Calculated properties

According to r2SCAN+U, Co$_{2}$FeGeO$_{6}$ [#146] (at 600 K) has a wavenumber below which vibrational modes carry 50% of the heat current of 86 1/cm and a wavenumber below which vibrational modes carry 90% of the heat current of 207 1/cm.
At the r2SCAN level, Y2Pt2O7 [Fd-3m] (at 300 K) shows a wavenumber below which vibrational modes carry 50% of the heat current of 54 1/cm and a wavenumber below which vibrational modes carry 90% of the heat current of 123 1/cm.
According to r2SCAN+U, Ba$_{3}$Mn$_{2}$O$_{6}$ [#139] (at 300 K) has a wavenumber below which vibrational modes carry 50% of the heat current of 61 1/cm and a wavenumber below which vibrational modes carry 90% of the heat current of 257 1/cm.
At the r2SCAN level, PtSe [#131] (at 600 K) shows a wavenumber below which vibrational modes carry 50% of the heat current of 46 1/cm and a wavenumber below which vibrational modes carry 90% of the heat current of 100 1/cm.
At the r2SCAN level, GdLiO$_{12}$P$_{4}$ [#15] (at 300 K) shows a wavenumber below which vibrational modes carry 50% of the heat current of 51 1/cm and a wavenumber below which vibrational modes carry 90% of the heat current of 170 1/cm.
According to r2SCAN, La$_{3}$O$_{12}$Sc$_{4}$Y [#6] (at 300 K) has a wavenumber below which vibrational modes carry 50% of the heat current of 54 1/cm and a wavenumber below which vibrational modes carry 90% of the heat current of 223 1/cm.
According to r2SCAN, sulvanite-type Cu3TaS4 [P-43m] (at 300 K) has a wavenumber below which vibrational modes carry 50% of the heat current of 38 1/cm and a wavenumber below which vibrational modes carry 90% of the heat current of 71 1/cm.
According to r2SCAN, γ2-Al$_{8}$Mn$_{5}$ [#160] (at 600 K) has a wavenumber below which vibrational modes carry 50% of the heat current of 62 1/cm and a wavenumber below which vibrational modes carry 90% of the heat current of 162 1/cm.
At the r2SCAN+rVV10 level, Cu2MgSiTe3S [Cm] (at 600 K) shows a wavenumber below which vibrational modes carry 50% of the heat current of 30 1/cm and a wavenumber below which vibrational modes carry 90% of the heat current of 68 1/cm.
At the r2SCAN level, Nb$_{2}$PtRuSn$_{2}$ [#122] (at 600 K) shows a wavenumber below which vibrational modes carry 50% of the heat current of 54 1/cm and a wavenumber below which vibrational modes carry 90% of the heat current of 139 1/cm.
According to r2SCAN, Li2BeF4 [R-3] (at 600 K) has a wavenumber below which vibrational modes carry 50% of the heat current of 55 1/cm and a wavenumber below which vibrational modes carry 90% of the heat current of 187 1/cm.
According to r2SCAN, orthorhombic MgN$_{2}$Sn (at 300 K) has a wavenumber below which vibrational modes carry 50% of the heat current of 64 1/cm and a wavenumber below which vibrational modes carry 90% of the heat current of 132 1/cm.
At the r2SCAN+U level, CaO$_{5}$V$_{2}$ [#59] (at 300 K) shows a wavenumber below which vibrational modes carry 50% of the heat current of 97 1/cm and a wavenumber below which vibrational modes carry 90% of the heat current of 398 1/cm.
At the r2SCAN level, GaO$_{6}$Sr$_{2}$Ta [#12] (at 600 K) shows a wavenumber below which vibrational modes carry 50% of the heat current of 132 1/cm and a wavenumber below which vibrational modes carry 90% of the heat current of 383 1/cm.
According to r2SCAN+U, BF$_{3}$Fe$_{3}$O$_{3}$ [#176] (at 300 K) has a wavenumber below which vibrational modes carry 50% of the heat current of 63 1/cm and a wavenumber below which vibrational modes carry 90% of the heat current of 173 1/cm.
At the r2SCAN level, CaHfS$_{3}$ [#62] (at 600 K) shows a wavenumber below which vibrational modes carry 50% of the heat current of 44 1/cm and a wavenumber below which vibrational modes carry 90% of the heat current of 133 1/cm.